monoclinic PdAu3Al (C2/m, No. 12), neutral Pd vacancy defect (VPd), simulation box of 30 atoms | PBEsol | electronic density of states near the Fermi level (within about 0.4 eV) 0.317 states/eV per atom
Ag3Cu7 (P4mm), (110) surface, 3.9 Å film | PBEsol | surface formation energy 1.48 J/m^2
tetragonal Y4ScAu5 (P4/mmm, No. 123) | r²SCAN | atomic volume 22.3 A^3/atom
cubic La3Se4 (I-43d, No. 220), Zr substituting for La (ZrLa), 1 of 12 replaced | HSE06 | substitution energy E_sub 2.08 eV
orthorhombic Mn2Co3Si (Cmmm, No. 65) | PBEsol | aggregate compressional wave velocity VP 6.966 km/s | polycrystalline shear wave velocity 3.819 km/s | Debye temperature from elastic wave velocities 571.6 K
trigonal ordered WVS3.5Se0.5 (P3m1, No. 156) | HISS | largest single-site spin moment (m_max) 1.252 μ_B
tetragonal scandium monotelluride (P4/nmm, No. 129), (110) facet, thickness t = 5.6 Å | HSE06 (remark: doubtful: it includes the strain energy of another functional's geometry) | surface formation energy 0.28 J/m^2
monoclinic Nb4WSe10 (Cm, No. 8), neutral Nb vacancy defect (VNb) (site 4 of 4), 45-atom cell, chemical potentials of the pure elements | rev-vdW-DF2 (remark: doubtful: it includes the strain energy of another functional's geometry) | E_form 4.43 eV
rhombohedral CsCrTe2 (R3m, No. 160), neutral Te on the Cr site (TeCr), simulation box of 28 atoms | PBEsol | net μ_spin per cell 19 μ_B | largest single-site spin moment (m_max) 3.159 μ_B
hexagonal Ti4AlC2S (P-6m2, No. 187), (11-20) facet, thickness t = 7.8 Å | r²SCAN | electronic density of states near the Fermi level (within about 0.2 eV) 0.538 states/eV per atom
tetragonal TaCo4Al3 (I4/mmm, No. 139) | PET-OMat-S (machine-learned potential) | stiffness matrix element C44 118.2 GPa | Hill-averaged Poisson ratio 0.300 | aggregate compressional wave velocity VP 5.889 km/s | polycrystalline shear wave velocity 3.148 km/s | Debye temperature from elastic wave velocities 451.9 K
tetragonal IrRh2Ni5 (I4/mmm, No. 139), neutral Ir vacancy defect (VIr), 32-atom cell, chemical potentials of the pure elements | r²SCAN | E_form 1.37 eV
tetragonal HfRuPtSi2 (I-4m2, No. 119), neutral Ru on the Pt site (RuPt), simulation box of 45 atoms | r2SCAN+SOC | electronic density of states near the Fermi level (within about 0.4 eV) 0.353 states/eV per atom
RbCrCl3 (C2/c) | LDA (remark: not the ground state) | largest single-site spin moment (m_max) 3.809 μ_B
Cu2HfSSe2 (P-1), neutral Se vacancy (4-fold site), 24-atom cell, from the pure elements | r2SCAN+SOC (remark: doubtful: it includes the strain energy of another functional's geometry) | E_form 3.17 eV
tetragonal Sr2AuSb (P4/mmm, No. 123), neutral Sr vacancy defect (VSr), 32-atom cell, chemical potentials of the pure elements | PBEsol | E_form 2.59 eV
orthorhombic Pd3Ag (Cmmm, No. 65), Zn substituting for Pd (ZnPd) (next to 4 Ag and 8 Pd), 1 of 27 replaced | SevenNet-l3i5 (machine-learned potential) | substitution energy E_sub -1.07 eV
trigonal Sc3NiAu2 (P-3m1, No. 164) | rVV10 | electronic density of states near the Fermi level (within about 0.4 eV) 0.853 states/eV per atom
orthorhombic HfPd8Al2 (Immm, No. 71), neutral Pd vacancy defect (VPd) (next to 2 Al, 2 Hf and 8 Pd), simulation box of 33 atoms | r²SCAN | electronic density of states near the Fermi level (within about 0.4 eV) 0.310 states/eV per atom
trigonal YZr2N3 (P-3m1, No. 164), (11-20) facet, thickness t = 9.8 Å | r²SCAN | work function φ 2.79 eV
tetragonal ZrRuCo2B (P4/mmm, No. 123), neutral Ru on the Co site (RuCo), simulation box of 30 atoms | PBEsol | electronic density of states near the Fermi level (within about 0.4 eV) 0.543 states/eV per atom | spin polarisation in the vicinity of the Fermi level -13.72 % | net μ_spin per cell 4.419 μ_B | largest single-site spin moment (m_max) 0.492 μ_B
rock-salt indium monotelluride, Ca substituting for In (CaIn), 1 of 16 replaced | PET-OMat-S (machine-learned potential) | substitution energy E_sub -2.19 eV
BaCo2F6 (P-31m), (11-20) surface, 5.3 Å film | r²SCAN | conduction band minimum below the vacuum level 3.62 eV
rhombohedral magnesium hexafluorotitanate (R-3, No. 148), Ga substituting for Ti (GaTi), 1 of 4 replaced | HSE06 (remark: doubtful: it includes the strain energy of another functional's geometry) | substitution energy E_sub 9.30 eV